DFT results

compound; space group; system; experiment; method; remark; E_form [eV]
Ca4IrCu; C2/c; neutral Cu vacancy, 24-atom cell, from the pure elements; -; DFT-LDA; doubtful: it includes the strain energy of another functional's geometry; -0.09
MoReS4; -; neutral Mo vacancy (site 1 of 2) in a sheet, 36-atom cell, from the pure elements; -; DFT-LDA; doubtful: it includes the strain energy of another functional's geometry; 4.81
ordered Ba0.5Sr0.5Ga2O4; Imm2, #44; neutral copper at an interstitial site (Cu_i), 28-atom supercell, referenced to the pure elements; -; DFT (PBEsol); -; 2.62
Ba2MgCu3As4; P-4m2, #115; neutral copper vacancy (V_Cu) (5-fold site), 30-atom supercell, referenced to the pure elements; -; DFT (PBEsol); -; 0.68
C15 PuRu2; -; neutral ruthenium-on-plutonium antisite defect (Ru_Pu), Ru-rich environment, 24 atoms per supercell; -; DFT (PBEsol); doubtful; 1.84
Sc2TiVO6; R3, #146; neutral scandium vacancy (Vac_Sc) (site 2 of 2), 40-atom supercell, referenced to the pure elements; -; r2SCAN meta-GGA; not the ground state; 5.40
MgSc6HfN8; C2/m, #12; neutral lithium at an interstitial site (Li_i), 48-atom supercell, referenced to the pure elements; -; r2SCAN+SOC; doubtful: it includes the strain energy of another functional's geometry; 2.27
NbPd14Al; P4/mmm, #123; neutral palladium vacancy (V_Pd) (site 2 of 5), 32-atom supercell, referenced to the pure elements; -; MACE-MPA-0 (machine-learned potential); -; 1.02
MgCd2ZnTe4; Pmm2; neutral Mg vacancy, 32-atom cell, from the pure elements; -; GAM; doubtful: it includes the strain energy of another functional's geometry; 2.17
titanium monotelluride; I41md, #109; neutral carbon at an interstitial site (C_i), Ti-rich environment, 36 atoms per supercell; -; r2SCAN meta-GGA; -; 2.02
KPbIrH6; P3m1; neutral K vacancy, 72-atom cell, from the pure elements; -; LAK; doubtful: it includes the strain energy of another functional's geometry; 3.17
Sc3PdCu8; P3m1; neutral Pd-on-Sc antisite (next to 12 Cu and 4 Sc), 36-atom cell, from the pure elements; -; N12; doubtful: it includes the strain energy of another functional's geometry; -0.65
FeNi2InC; P4/mmm, #123; neutral indium-on-iron antisite defect (In_Fe), 30-atom supercell, referenced to the pure elements; -; DFT (PBEsol); not the ground state; 3.77
Pt3CuAl6; P3m1, #156; neutral native platinum interstitial (Pt_i), 40-atom supercell, referenced to the pure elements; -; DFT (PBEsol); -; -1.61
V4W3Cr; P4/mmm; neutral Cr-on-V antisite (8-fold site), 32-atom cell, from the pure elements; -; MS-PBEl; doubtful: it includes the strain energy of another functional's geometry; 0.21
Ta3MoS7Se; R3m, #160; neutral tantalum vacancy (V_Ta) (site 3 of 3), 36-atom supercell, referenced to the pure elements; -; HSE06+D3(BJ); doubtful: it includes the strain energy of another functional's geometry; 6.81
Ga3Al4BN8; Cm, #8; neutral aluminum vacancy (V_Al) (site 3 of 3), 32-atom supercell, referenced to the pure elements; -; SevenNet-l3i5 (machine-learned potential); doubtful: the cell, or its vacuum, may be too small for this result; 7.46
gold; R-3m, #166; neutral vacancy (V_Au), 27-atom supercell, referenced to the pure elements; Au (fcc, Fm-3m): vacancy formation energy 0.94 eV (dilatometry and X-ray lattice expansion); rVV10; -; 0.44
BaAuIn3; I4mm, #107; neutral indium vacancy (V_In) (4-fold site), 25-atom supercell, referenced to the pure elements; -; r2SCAN+SOC; doubtful: it includes the strain energy of another functional's geometry; 1.27
Hf3RhCu2Al3; P31m, #157; neutral rhodium-on-aluminum antisite defect (Rh_Al), 54-atom supercell, referenced to the pure elements; -; r2SCAN meta-GGA; -; 0.86
ordered Hf0.5Zr0.5SnS4; C2/m, #12; neutral zirconium-on-tin antisite defect (Zr_Sn), 24-atom supercell, referenced to the pure elements; -; AM05; doubtful: it includes the strain energy of another functional's geometry; -3.50
ordered In0.375Ga0.375Al0.25As; R3m, #160; neutral aluminum-on-indium antisite defect (Al_In) (site 1 of 3), 64-atom supercell, referenced to the pure elements; -; DFT (PBEsol); -; -0.60
In4BSb5; Cm, #8; neutral antimony vacancy (V_Sb) (next to 1 B), 30-atom supercell, referenced to the pure elements; -; HSE06 hybrid DFT; doubtful: it includes the strain energy of another functional's geometry; 2.42
Zr2NbMoS8; Imm2, #44; neutral sulfur vacancy (V_S) (site 4 of 4), 24-atom supercell, referenced to the pure elements; -; r2SCAN+SOC; doubtful: it includes the strain energy of another functional's geometry; 2.86
Ca2Ni3P4; P-4m2; neutral P vacancy (3-fold site), 36-atom cell, from the pure elements; -; DFT (PBEsol); -; 2.18
La2Pd3AuAs4; P-4m2, #115; neutral palladium vacancy (V_Pd) (5-fold site), 30-atom supercell, referenced to the pure elements; -; r2SCAN+D3(BJ)-ATM+SOC; doubtful: it includes the strain energy of another functional's geometry; 1.39
V5B2C; I4/mcm, #140; neutral native boron interstitial (B_i), 32-atom supercell, referenced to the pure elements; -; AM05; doubtful: it includes the strain energy of another functional's geometry; 0.32
SrSn2Te3; Pmc21, #26; neutral tellurium-on-tin antisite defect (Te_Sn) (6-fold site), 24-atom supercell, referenced to the pure elements; -; r2SCAN meta-GGA; -; 1.48
Pt4SSe4Te3; Cm; neutral Se vacancy (site 4 of 4), 24-atom cell, from the pure elements; -; HSE06 hybrid DFT; doubtful: it includes the strain energy of another functional's geometry; 1.73
Mg3Hf2TaN6; C2/m, #12; neutral magnesium-on-hafnium antisite defect (Mg_Hf), 36-atom supercell, referenced to the pure elements; -; r2SCAN+rVV10; -; 1.10
Ca2ZrPbO6; R3, #146; neutral native lead interstitial (Pb_i), 40-atom supercell, referenced to the pure elements; -; DFT-LDA; doubtful: it includes the strain energy of another functional's geometry; 3.11
Cd2Hg2SSe3; Pm; neutral Se vacancy (site 3 of 3), 32-atom cell, from the pure elements; -; OFR2; doubtful: it includes the strain energy of another functional's geometry; 2.04